Simulation summary

θ-aluminum oxide (0 0 1), 5.5 Å film by rigid-ion Morse (force field) => surface energy 1.91 J/m2; vs measured: Al2O3 (phase not stated): mean surface energy = 0.905 J/m² (face)
PtIrGeSi (1 0 0) (space group Pmn2_1, orthorhombic), 5.4 Å film by optB88-vdW => work function 5.02 eV
WSeTe (space group Pm), sheet, 1 layer by PBE+D3(BJ) => ionization energy 4.79 eV
K4Cl3Br (space group R-3m), Sr substituting for K (next to 6 Cl), under +1% of biaxial strain in the (0001) plane ({111} on the underlying cubic axes), 1 in 16 by r2SCAN+SOC (remark: doubtful: it includes the strain energy of another functional's geometry) => substitution energy 1.18 eV
Cd3Ag2Hg10Te15 (cadmium silver mercury telluride) (space group P1, triclinic), close pair by r2SCAN => shortest distance between the two Ag atoms 4.559 Å
ordered Al0.5Ga0.5Cl3, Pb(Ga) defect in a sheet, 1 in 4 by PBEsol => electron affinity 6.56 eV
B27 titanium monosilicide (1 0 0), 12.8 Å film by LDA => density of states within about 0.2 eV of the Fermi level 0.537 states/eV per atom
iron diboride (1 0 0) (space group Pnma, orthorhombic), 4.8 Å film by r2SCAN => electron affinity 5.20 eV
GaAl4Sb5 (space group Cm) by PBE => calculated widest gap near the Fermi level 0.888 eV, calculated gap between filled and empty levels 0.888 eV; vs measured: Al0.8Ga0.2Sb (alloy, F-43m): band gap = 1.49 eV (300 K, cast ingot, p-type 8.6e17 to 2.8e18 cm-3, optical)
Mg2FeNiF8 (magnesium iron nickel fluoride) (space group Immm, orthorhombic) by PBEsol => mean distance from Fe to its 6 nearest neighbours 2.040 Å
Ti3IrSi4 (titanium iridium silicide) (space group Pm, monoclinic) by PBE => formation energy -0.63 eV/atom
ordered Hf0.5Zr0.5Cl4 (space group P2, monoclinic) by r2SCAN+rVV10 (remark: doubtful) => hole mass (harmonic mean over directions) 2.012 m_e
Rh3Te4 (rhodium telluride) (space group C2/m, monoclinic), (0 0 1) face, 5.9 Å film by PBEsol => surface energy 1.21 J/m2
SnMgIBr5, 2D sheet by PBE+D3 (remark: doubtful: it includes the strain energy of another functional's geometry) => energy of mixing from MgSnBr6 and MgSnI6 as such sheets 2.392 meV/atom
ordered Mg0.75Zn0.25S (11-20) (space group P-6m2, hexagonal), 8.4 Å film by PBEsol => surface energy 0.52 J/m2
hafnium orthosilicate (1 1 0) (space group F-43m, cubic), 5.8 Å film by LDA (remark: doubtful: it includes the strain energy of another functional's geometry) => surface energy 1.68 J/m2
cinnabar (HgS) (space group P3221), (10-10) surface, 4.8 Å film by HSE06 (remark: doubtful: a label or description may not fit the structure that was computed) => calculated band gap 2.21 eV; vs measured: bulk HgS (P3121): band gap = 2.0 eV (red form)
Sr4As2O (1 0 0) (space group I4/mmm, tetragonal), 12.2 Å film by r2SCAN (remark: doubtful: the gap is so narrow that the bands may be crossed or inverted) => calculated smallest direct gap 0.017 eV
TiVSi4 (titanium vanadium silicide) (space group Amm2, orthorhombic), (0 1 0) face, 5.1 Å film by LDA => calculated band gap 0.00 eV
Sb8Se6Te5S, 2D sheet by LDA => hole mass (harmonic mean over directions) 0.249 m_e, energy of mixing from Sb4Se3Te3 and Sb4Se3S3 as such sheets 2.472 meV/atom
Li2BaGeS4 (1 0 0) (space group I-42m, tetragonal), 13.4 Å film by PBE => ionization energy 6.11 eV
ordered Sn0.5Ge0.5Te (1 1 0) (space group P4/mmm, tetragonal), 12.2 Å film by HSE06 => calculated smallest direct gap 0.846 eV
In3As2Sb (space group P1, triclinic), Zn(In) defect (site 4 of 6), 1 in 12 by PET-OMAD-S (machine-learned potential) => substitution energy 0.31 eV
anti-CdCl2-type caesium oxide, F(O) defect, under +2% of biaxial strain in the (0001) plane, 14.3% F by PBEsol => lattice constant a 4.207 Å, lattice constant c 25.97 Å, mean distance from the doped site to its 6 nearest neighbours 2.955 Å, change in volume per atom 28.06 %